DFT results

| crystal | space group | system | method | remark | result |
|---|---|---|---|---|---|
| N vacancy near the interface of SiO₂ on the polar faces of GaN | - | SiO₂/GaN interface 1, gallium-polar (0001) orientation of the GaN, 1.3 Å into the GaN | r²SCAN | one site in one model; the defect moves or rebonds away from this site; includes a wider rearrangement of the stack; the same calculation in HSE06 missed its lab check | transition level above valence band of GaN (+1/0) 2.11 eV |
| dissociation of gaseous WOCl₄(OH₂) into WOCl₄ and H₂O | - | - | B2GP-PLYP-D3(BJ)//ωB97X-D3(BJ) | not checked against measurements | bond dissociation energy at 0 K 0.63 eV |
| amorphous InGaZnO4 (cooled at 270 K/ps) | - | In atom (with a share of the trapped electrons; neighbours O at 2.05, 2.13 and 2.18 Å; nearest metal In at 2.80 Å; 4.16 Å from the defect) at an O vacancy holding one H (charge -1; as H on metal; the missing O was bonded to 2 In and 2 Ga; nearest metals Ga at 1.8 Å, Ga at 2.3 Å, In at 2.5 Å, Zn at 3.4 Å and In at 3.5 Å) | HSE06 ΔSCF on r²SCAN geometries | not checked against measurements; a learned potential made the glass; the structure isn't a minimum in HSE06; it may ionize in a larger cell; metals trap two of the electrons, and in HSE06 such forms are almost never as stable as charge +1; includes a lasting rearrangement of the glass; without the cell's charged background, about 0.2 eV higher per unit of positive charge | core-level In 3d binding-energy shift (relative to its element's mean in the defect-free film) -0.49 eV |
| amorphous In-Ga-O with In:Ga = 1:1 | - | O atom (bonded to 3 In and 1 Ga; 3.94 Å from the defect) at interstitial H (charge -1; as H on metal; nearest metals In at 1.8 Å, Ga at 2.1 Å, In at 2.3 Å, Ga at 3.3 Å and In at 3.4 Å) | r²SCAN | not checked against measurements; a learned potential made the glass; usually not the lowest form at this charge; without the cell's charged background, about 0.2 eV higher per unit of positive charge; with the core hole its sign may differ | initial-state O 1s binding-energy shift (relative to its element's mean in the defect-free film) 0.17 eV; initial-state O 1s binding-energy shift (relative to the same atom without the defect) -0.15 eV |
| Σ77 (645)[11-2] symmetric tilt grain boundary in CsCl-type RhAl | - | - | r²SCAN | not checked against measurements | grain boundary energy 1.726 J/m²; excess volume per area 0.45 Å |
| zinc(II) oxide | - | vacancy–Si complex (V_{Zn}–Si_{Zn}), charge +2, spin 1, about Cs symmetry, nucleus: Zn with 4 O at 1.93 to 2.01 Å, 2.01 Å from the atom with the most spin, mean of 2 alike | DD-PBE0 on HSE06 geometries | - | quadrupole coupling eQVzz/h of ⁶⁷Zn 17.2 MHz; net spin on the atom (in its Voronoi cell) 0.008 electrons |
| cubic perovskite strontium titanium oxide | - | substitutional S on the O site (S_{O}), chemical potentials referenced to the elemental phases | rev-vdW-DF2 with HSE06 band edges | not checked against measurements | formation energy with Fermi level in mid gap 4.49 eV; most stable charge with Fermi level in mid gap 0.00 e |
| amorphous SiO₂ with 4.1 OH/nm² | - | reaction O-H* + O-AlMeCl* → (O)2AlCl* + CH4 (later ligand exchange; following O-H* + AlMe2Cl → O-AlMeCl* + CH4; the grafted Al is bonded to one O and one OH of the surface), periodic surface cell, 1.45 nm² | transition-state theory on rev-vdW-DF2//r²SCAN+rVV10 | r2SCAN+rVV10 missed its lab check on barriers; one patch of a glass that a learned potential made | log10 of the rate constant of crossing the barrier in s⁻¹ (100 °C) -3.3; log10 of the rate constant of crossing the barrier in s⁻¹ (200 °C) 0.1; log10 of the rate constant of crossing the barrier in s⁻¹ (300 °C) 2.4; log10 of the rate constant of crossing the barrier in s⁻¹ (400 °C) 4.0 |
| gas-phase ion-pair formation e⁻ + SiF4(thf) → SiF4⁻ + THF⁺ + e⁻ | - | thf: tetrahydrofuran | ωB97M-V//ωB97X-D3(BJ) | not checked against measurements | thermochemical threshold energy at 0 K 9.86 eV |
| Ti solute at the Σ5 (310)[001] STGB in bcc Mo | - | solute coverage 1.27 atoms/nm² | r²SCAN | this method missed its lab check; the solute's site lies off the boundary plane | segregation energy from its most stable site in bulk Mo (negative if bound) (most stable site) 0.11 eV |
| interstitial H near the interface of SiO2 on Si0.75Ge0.25(001) strained to Si | - | 5.6 Å into the amorphous SiO2 from interface 1, bonded to 1 O at charge +1, bonded to 1 Si at charge -1 | HISS | one site in one model; its depth differs with its charge; the same calculation in HSE06 missed its lab check | effective correlation energy U (charge 0) -1.03 eV |
| bare TiN(100) versus amorphous SiO2 with 4.1 OH per nm² | - | initial uptake of MoOCl4 after the inhibitor pyridine (100 Pa; a full layer wherever it stays), precursor at 10 Pa | transition-state theory on optB88-vdW//r²SCAN+rVV10 (no better than guessing on published processes) | r2SCAN+rVV10 missed its lab check on sticking probabilities; first steps on ideal surfaces, not a film's selectivity; one patch of a glass that a learned potential made; the limits are for a further step that takes 1 s or no time; the slab has a lower form; this approach missed its lab check on selectivity; uptake on TiN(100) may be too high | lower limit of log10 of the uptake rate on TiN(100) over that on SiO2 (550 °C) -2.4; upper limit of log10 of the uptake rate on TiN(100) over that on SiO2 (550 °C) 2.4 |
| SiCl* → Cl* + Si* on the Si-terminated C54-TiSi₂(111) surface | - | - | rev-vdW-DF2 | not checked against measurements; the surface itself rearranges | reaction energy (each species adsorbed separately) 0.04 eV |
| tungsten | #229 | strained along the (110) plane normal, no lateral cell relaxation | r²SCAN | - | strain energy (at 1.2% tensile strain) 3.7 meV/atom; strain energy (at 3% tensile strain) 22.6 meV/atom; strain energy (at 6% tensile strain) 85.0 meV/atom; strain energy (at 9% tensile strain) 179.5 meV/atom; strain energy (at 12% tensile strain) 298.0 meV/atom; strain energy (at 15% tensile strain) 433.3 meV/atom |
| bare MgO(100) | - | Zn atom (bonded to 2 C, and to O of the surface) of intact adsorbed ZnEt2, coverage 0.71 per nm² | r²SCAN on r²SCAN+rVV10 geometries | - | Bader charge of Zn (ground state) 0.80 e; Bader charge of Zn (with the core hole, counting its charge) 1.33 e; adsorbate's gain of Bader electrons with the core hole (which overstates the charge transfer) 0.16 |
| gas-phase reaction AlMe2(StBu) → AlMe2 + StBu | - | - | ωB97M(2)//PBE0-D3(BJ) | not checked against measurements | bond dissociation enthalpy at 298 K 389.9 kJ/mol |
| ZrCuGe | Pnma | r2SCAN structure, axes b < a < c | r²SCAN+SOC | - | ballistic conductance per area (across the (111) plane) 0.358 ×10¹⁵ S/m² |
| gaseous Y(vinyl)Cl2 | - | name: dichloro(vinyl)yttrium | ωB97X-D3(BJ) | - | Y-C distance (center to ligand) 2.269 Å; Y-Cl distance (center to ligand) 2.454 Å; C-Y-Cl angle 118 degrees; Cl-Y-Cl angle 124 degrees |
| aqueous conversion of [Cd(C3H4N2)(H2O)5]²⁺ (octahedral, singlet, ligand bound by 1 ring N, protonated at ring N) to [Cd(C3H4N2)(H2O)6]²⁺ (pentagonal bipyramidal, singlet, ligand bound by 1 ring N, protonated at ring N) | - | balanced by liquid water; ligand, in any protonation state: pyrazole | LC-ωPBE-D3(BJ)/SMD//B3LYP-D4 with no outer waters | not checked against measurements | standard Gibbs energy change at 25 °C 13.9 kJ/mol |
| adsorbate-free Rh(111) | - | C atom (in CH3; bonded to 3 H, and to 2 Rh of the surface) of reacted GaMe3 (split into CH3Ga (on Rh) and 2 × CH3 (on Rh)), 1.01 nm⁻² coverage | PBEsol ΔSCF on r²SCAN+rVV10 geometries | its lab check passed, but had no case like this; other products may be lower | core-level C 1s binding energy (from the Fermi level, calibrated to one measured line) 283.89 eV |
| interstitial H in a stack of amorphous HfO2 between Ru(0001) electrodes | - | 7.5 Å from the electrode's outer plane at interface 1, in the amorphous HfO2, 10.5×10¹³ per cm² | HSE | one site in one model; run without spin | charge state at the electrode's Fermi level 1 e; number of Bader electrons that the electrode gains from the defect 0.39; length of the H atom's shortest bond, to O 0.980 Å; Bader charge of the H atom 0.64 e |
| gas-phase ion-pair formation e⁻ + GeCl4(py) → GeCl3(py)⁺ + Cl⁻ + e⁻ | - | py: pyridine | PBE0-D3(BJ)//ωB97X-D3(BJ) | not checked against measurements | thermochemical threshold energy at 0 K 5.56 eV |
| ruthenium metal | #194 | [1̄21̄0] step (for a miscut toward (0001)) on the (101̄1) surface, monolayer-high step on the unreconstructed (303̄4) vicinal surface, 15.6 Å wide terraces with closely spaced top two planes, PBEsol minimum-energy edge termination with 7-fold coordinated Ru as its least coordinated atom | LDA on rescaled PBEsol geometries | such dipoles came out smaller than the few measured ones | step dipole moment per period (positive if it lowers the work function) 0.175 D |
| non-crystalline Ta₃N₅ | - | reaction Ta-N + HF → Ta-F + H-N of one molecule with one Ta-N bond, at a typical 1.91 Å bond making Ta–N–Ta angles of 118° and 127°, target Ta bonded to 5 N, leaving N to 3 Ta | r²SCAN on r²SCAN+rVV10 geometries | the same calculation in r2SCAN+rVV10 missed its lab check on reaction energies; a learned potential made the glass; other bonds change too; the search is unsure in glasses with a metal; the molecule splits at another bond first; the attacked bond doesn't fully break | reaction energy (from the free gas and the empty glass, negative if favourable) -0.03 eV |